* reaction Al(acac)* → Al* + acac* on Al/Sc-terminated Al3Sc(111), acac: acetylacetonate: r2SCAN+rVV10//rev-vdW-DF2 (remark: this method puts whole depositions too far uphill) reaction energy relative to isolated adsorbed species, without coadsorbate interactions -0.09 eV
* titanium disilicide in Cmcm, orthorhombic, hydrogen interstitial migration, ∥ [100] (fastest axis), w/o tunneling: r2SCAN + harmonic transition-state theory (remark: not checked against measurements; most of the impurity would be trapped at vacancies, so a measured diffusivity would be lower) log10 of the diffusion coefficient in m²/s at 100 °C -9.7, log10 of the diffusion coefficient in m²/s at 400 °C -8.1, log10 of the diffusion coefficient in m²/s at 800 °C -7.4, apparent activation energy of the diffusion coefficient at 400 °C 0.26 eV, base-10 logarithm of the Arrhenius prefactor for diffusion in m²/s at 400 °C -6.2
* amorphous SiO2 with 4.1 OH per nm², etch step (*O)3Si(OH) + H3PO4(g) → (*O)2Si(OH)(OPO(OH)2) + *OH (H3PO4 breaking the Si-O back bond), at the Si that starts bonded to O at 1.59, O at 1.62, O at 1.64 and O at 1.65 Å, whose 1.65 Å bond breaks, 1.45 nm² cell: transition-state theory on RPBE//r2SCAN+rVV10 (remark: r2SCAN+rVV10 missed its lab check on barriers; a higher saddle may lie on the way; one patch of a glass that a learned potential made; one site of one small amorphous model; the surface is metastable, as it has a lower form) log10 of the reaction rate per free site in s⁻¹ from the gas phase at 1 Torr and 250 °C -7.1, log10 of the reaction rate per free site in s⁻¹ from the gas phase at 1 Torr and 600 °C -4.4, common logarithm of the rate coefficient in s⁻¹ for crossing the barrier from the adsorbed state at 25 °C -3.0, common logarithm of the rate coefficient in s⁻¹ for crossing the barrier from the adsorbed state at 250 °C 3.7, common logarithm of the rate coefficient in s⁻¹ for crossing the barrier from the adsorbed state at 600 °C 7.3
* 2H-molybdenum diselenide in P63/mmc, hexagonal, hafnium-on-molybdenum substitution (Hf_Mo): r2SCAN+rVV10 with HSE06 band edges ZPL (h⁺ capture at q = -2) 0.72 eV, lattice reorganization energy λ (h⁺ capture, initial q = -2) 0.02 eV, emission FWHM at 300 K for hole capture in charge state -2 0.07 eV
* gas-phase reaction ZnMe(NHEt) → ZnMe(NH2) + C2H4: transition-state theory on ωB97M-V//PBE0-D3(BJ) (remark: not checked against measurements) log10 of the HPL rate constant k∞ in s⁻¹ at 200 °C -16.3, log10 of the HPL rate constant k∞ in s⁻¹ at 300 °C -11.1, log10 of the HPL rate constant k∞ in s⁻¹ at 400 °C -7.4
* AlN(0001) with 75% of the surface Al atoms terminated by NH2 and 25% by NH3, after replacement of 6.0 NH2/nm² with Cl, reaction NH2(surface) + HCl(g) → Cl(surface) + NH3(g), 1.00 nm² surface cell: RPBE//r2SCAN+rVV10 (remark: not checked against measurements; a rebuilt layer, which a real surface needn't reach; the polar slab has an unscreened field) mean energy change of the reaction on going from zero to this coverage -0.92 eV, interval-averaged reaction energy (coverage from 3.0/nm² to the current coverage) -0.90 eV
* monoclinic hafnium oxide in P21/c, monoclinic, nitrogen–sulfur defect pair (N_O–S_O), O site (3 × Hf, 2.04–2.14 Å), q = +1: r²SCAN (remark: such values missed their lab check) O 1s XPS binding energy shift from the pristine host (initial-state approximation, one atom 5.2 Å away from the defect center) 0.43 eV
* dimerized (100) surface of Si0.5Ge0.5 with (2×1) periodicity and one hydrogen atom adsorbed on each dimer atom, Cl atom (bonded to Zr; one of 4 alike) of intact adsorbed ZrCl4, coverage 0.82 × 10¹⁴ cm⁻²: r2SCAN on r2SCAN+rVV10 geometries (remark: one random arrangement of the alloy) ground-state QTAIM charge of Cl -0.58 e, Bader charge of Cl with the core hole (hole charge included) 0.10 e, number of electrons gained by the adsorbate on core-hole formation from Bader analysis, which overestimates the charge transfer 0.20, difference between the highest and lowest initial-state Cl 2p3/2 shifts of like atoms 0.14 eV
* perovskite SrHfO3 with 1 Ga for Hf and 1 Ta for Hf in 8 formula units, lowest arrangement found, stress-free, space group P-1, pseudocubic axes a ≤ b ≤ c: DFT-LDA (remark: the same calculation in PBEsol on the r2SCAN+rVV10 structure missed its lab check) a-axis high-frequency permittivity ε∞ 4.52, bb component of the electronic dielectric tensor 4.53, ε^∞_cc 4.50
* the reactant complex of the gas-phase abstraction Ru(dmbd)(CO)3 + Cl → Ru(CH3C(CH2)C(CH2)CH2)(CO)3 + HCl, doublet; dmbd: 2,3-dimethylbutadiene: ωB97X-D3(BJ) length of the C–H bond that is cleaved in the reaction 1.10 Å, MBO of the C–H bond that breaks in the reaction 0.94, d(Cl–H) for the bond formed by the reaction 2.56 Å, Mayer bond order of the Cl–H bond formed in the reaction 0.03
* dissociation of adsorbed cyclo[CH2CH2CH2CH2CH2CH2] into cyclo[CH2CH2CH2CH2CH2CH]* and H* on W(110): harmonic transition-state theory on optB88-vdW//rev-vdW-DF2 (remark: the same calculation in rev-vdW-DF2 missed its lab check on barriers) log10 of the forward rate constant in s⁻¹ at 200 °C 5.7, log10 of the forward rate constant in s⁻¹ at 300 °C 6.8, log10 of the forward rate constant in s⁻¹ at 400 °C 7.7, log10 of the site-normalized backward rate constant in s⁻¹ at unit coverages, 300 °C 4.5, log10 of the probability of reaction per surface impingement from the gas at 300 °C -2.1
* gas-phase reaction ZnClI → ZnI + Cl: a collision-limit estimate on ωB97M-V//PBE0-D3(BJ) (remark: not checked against measurements) maximum possible log10 k∞ at 200 °C, k∞ in s⁻¹ -29.9, maximum possible log10 k∞ at 300 °C, k∞ in s⁻¹ -21.8, maximum possible log10 k∞ at 400 °C, k∞ in s⁻¹ -16.0
* H-passivated Si(110) slab, one H per top Si atom, with 3.2 H per square nanometre adsorbed on it, 1.25 nm² surface cell: HSE06//r2SCAN+rVV10 (remark: a rebuilt layer, which a real surface needn't reach; r2SCAN+rVV10 missed its lab check on level shifts) E_HOMO of the slab's top half (vs. vacuum level) -5.13 eV, E_LUMO − E_vac for the upper half of the slab -3.43 eV
* SiH2I* → SiHI* + H* on Cu(111): harmonic transition-state theory on optB88-vdW//rev-vdW-DF2 (remark: the same calculation in rev-vdW-DF2 missed its lab check on barriers) log10 of the forward rate constant in s⁻¹ at 200 °C 4.7, log10 of the forward rate constant in s⁻¹ at 300 °C 6.0, log10 of the forward rate constant in s⁻¹ at 400 °C 6.9, log10 of the site-normalized backward rate constant in s⁻¹ at unit coverages, 300 °C 8.3
* reaction P2* → 2 P* on Al-terminated θ-CuAl2(001): harmonic transition-state theory on rev-vdW-DF2 (remark: this method missed its lab check on barriers; the surface itself rearranges) log10 of the forward rate constant in s⁻¹ at 200 °C 11.2, log10 of the forward rate constant in s⁻¹ at 300 °C 11.5, log10 of the forward rate constant in s⁻¹ at 400 °C 11.6
* aqueous cleavage of the Hf-O bond of Hf(OH)3-OY(OH)2(H2O) (a cluster model of doped or mixed HfO2) by HCl, 3 additional explicit water molecules, 1 M preassociated etchant, incoming ligand binds to the metal first: LC-ωPBE-D3(BJ)/SMD//B3LYP-D4 (remark: this method missed its lab check; the change with temperature is unreliable; the metal has fewer neighbors than in many solids, so may react far more easily than its film; the metal may hold too few waters; ωB97M-V's barriers on metals are below measured ones; forms with a further bridge, which can be much lower, were left out) log10(k_Eyring/s⁻¹) per bond at 80 °C with 1 mol/L pre-associated etchant 1.5